Simulation summary

Calculations on the (11-20) Ti4InSbN2 surface (space group P-6m2) (d_slab = 7.9 Å) with SCAN+rVV10 yield a density of states within about 0.2 eV of the Fermi level of 0.598 states/eV per atom.

Calculations on YSc2ZrSb2 (space group I4mm) with HSE06 hybrid DFT yield a density of states within about 0.2 eV of the Fermi level of 0.602 states/eV per atom.

With optB88-vdW, we obtain for the (001) TaSn surface (space group P213) (d_slab = 8.1 Å) a density of states within about 0.2 eV of the Fermi level of 0.603 states/eV per atom.

With r2SCAN+D3(BJ), we obtain for InBi2Se4 (space group R-3m) a density of states within about 0.2 eV of the Fermi level of 0.635 states/eV per atom.

With r2SCAN meta-GGA, we obtain for the (10-10) Pd2NiTe6 surface (space group P-31m) (d_slab = 11.9 Å) (remark: doubtful) a density of states within about 0.2 eV of the Fermi level of 0.483 states/eV per atom.

Calculations on ordered Mg0.75Zn0.25Ga (space group Immm) with GGA-PBEsol yield a density of states within about 0.2 eV of the Fermi level of 0.364 states/eV per atom, a shear modulus (Hill average) of 16.47 GPa, a Young's modulus (Hill average) of 44.79 GPa, a Poisson's ratio (Hill average) of 0.360, a longitudinal speed of sound in a polycrystal of 3.991 km/s and a transverse speed of sound in a polycrystal of 1.867 km/s.

Calculations on the (110) RuPd5GeSi2 surface (space group Amm2) (d_slab = 5.2 Å) with HSE06 hybrid DFT yield a density of states within about 0.2 eV of the Fermi level of 0.301 states/eV per atom.

Calculations on an isolated sheet of TiVPtSe6 (space group Cm) (1-layer slab) with HSE06+D3(BJ) (remark: doubtful: the run may have ended in a false, metastable or unconverged electronic or spin state) yield a density of states within about 0.2 eV of the Fermi level of 0.159 states/eV per atom, a spin polarisation near the Fermi level of 29.47 % and a largest spin moment on one atom of 1.605 μB.

With HISS, we obtain for Ni3ZnAl2 (space group P4/mmm) a density of states within about 0.2 eV of the Fermi level of 0.305 states/eV per atom.

With GGA-PBEsol, we obtain for a (110)-oriented slab of Fe4Ir (~9 Å thick ({310} of the parent cubic lattice), outermost Fe replaced by Mn) a density of states within about 0.2 eV of the Fermi level of 0.979 states/eV per atom, a spin polarisation near the Fermi level of 6.40 % and a largest spin moment on one atom of 3.625 μB.

Calculations on Ta2NbWRu2 (space group Cmmm) with HSE06 hybrid DFT yield a density of states within about 0.2 eV of the Fermi level of 0.412 states/eV per atom.

Calculations on the (100) ZrIrPtZn surface (space group I-4m2) (d_slab = 6.1 Å) with r2SCAN meta-GGA yield a density of states within about 0.2 eV of the Fermi level of 0.815 states/eV per atom.

Calculations on a (001)-oriented slab of HfCrP (about 8 Å thick, with zirconium in place of the outermost hafnium) with DFT-LDA yield a density of states within about 0.2 eV of the Fermi level of 0.849 states/eV per atom.

With GGA-PBEsol, we obtain for the (001) SrPdIn surface (space group Pnma) (d_slab = 8.5 Å) a density of states within about 0.2 eV of the Fermi level of 0.634 states/eV per atom.

With HSE06 hybrid DFT, we obtain for the (110) PtAl3 surface (space group Pnma) (d_slab = 7.6 Å) a density of states within about 0.2 eV of the Fermi level of 0.286 states/eV per atom.

Calculations on the (010) SrMgAu surface (space group Pnma) (d_slab = 6.7 Å) with BEEF-vdW yield a density of states within about 0.2 eV of the Fermi level of 0.640 states/eV per atom.